Calculated properties

Formula	Symmetry	Theory	ΔEf [eV/atom]
Li2Ga2Se3Te	C2	r²SCAN	-0.97
Ta2VMo2	R-3m, No. 166	r²SCAN	-0.09
AlIn2GaO4F4	Cm, No. 8	r²SCAN	-2.46
orthorhombic lanthanum indate	Pnma, No. 62	HSE	-2.60